formula  symmetry  system  functional  result  lab value
RhAgNiAl<sub>5</sub>  P3m1  at 4 GPa  DFT-r2SCAN  cell parameter a 4.158 angstrom; c-axis lattice parameter 7.827 angstrom; crystal density 5.729 g/cm3; average nearest-neighbor distance ⟨d<sub>NN</sub>⟩ 2.471 angstrom; shortest Ni nearest-neighbour distance 2.502 angstrom; distance from Ni to its farthest first-shell neighbor 3.090 angstrom  -
In3Ga4P6As  R3m  -  DFT-r2SCAN  cell parameter a 4.011 angstrom; c-axis lattice parameter 69.07 angstrom; crystal density 4.576 g/cm3; average nearest-neighbor distance ⟨d<sub>NN</sub>⟩ 2.420 angstrom  -
HfTi<sub>2</sub>Mo<sub>2</sub>N<sub>5</sub>  R-3m  -  DFT-r2SCAN  cell parameter a 3.053 angstrom; c-axis lattice parameter 37.76 angstrom; crystal density 8.761 g/cm3; average nearest-neighbor distance ⟨d<sub>NN</sub>⟩ 2.155 angstrom  -
EuZnIn  Imm2  (001) biaxial strain, ε = -0.8%  DFT-PBEsol  cell parameter a 4.703 angstrom; lattice parameter b 7.438 angstrom; c-axis lattice parameter 8.091 angstrom; crystal density 7.795 g/cm3; average nearest-neighbor distance ⟨d<sub>NN</sub>⟩ 2.891 angstrom; shortest In nearest-neighbour distance 2.726 angstrom  -
InBi  P4/nmm  +2.4% biaxial strain in the (110) plane  DFT-r2SCAN  cell parameter a 4.884 angstrom; c-axis lattice parameter 5.437 angstrom; crystal density 8.298 g/cm3; average nearest-neighbor distance ⟨d<sub>NN</sub>⟩ 3.093 angstrom; shortest Bi nearest-neighbour distance 3.093 angstrom; distance from Bi to its farthest first-shell neighbor 3.093 angstrom  unstrained InBi (tetragonal PbO (B10) type, P4/nmm): a = 5.015 Å (X-ray diffraction)
Mo<sub>6</sub>Al<sub>7</sub>  R-3m  uniaxial strain ε = +1% along [0001]  DFT-r2SCAN  cell parameter a 5.015 angstrom; c-axis lattice parameter 26.68 angstrom; crystal density 6.555 g/cm3; average nearest-neighbor distance ⟨d<sub>NN</sub>⟩ 2.556 angstrom; shortest Mo nearest-neighbour distance 2.510 angstrom; distance from Mo to its farthest first-shell neighbor 3.157 angstrom  -
CsZnP  P-6m2  uniaxial strain ε = -1.6% along [1-100]  DFT-HSE06  cell parameter a 4.084 angstrom; c-axis lattice parameter 5.833 angstrom; crystal density 4.472 g/cm3; average nearest-neighbor distance ⟨d<sub>NN</sub>⟩ 2.818 angstrom; shortest Cs nearest-neighbour distance 3.739 angstrom; distance from Cs to its farthest first-shell neighbor 4.148 angstrom  -
Pd10InHgSe2  I4/mmm  -1% biaxial strain in the (001) plane  DFT-r2SCAN  cell parameter a 5.673 angstrom; c-axis lattice parameter 14.37 angstrom; crystal density 11.04 g/cm3; average nearest-neighbor distance ⟨d<sub>NN</sub>⟩ 2.628 angstrom; shortest Pd nearest-neighbour distance 2.545 angstrom; distance from Pd to its farthest first-shell neighbor 3.132 angstrom  -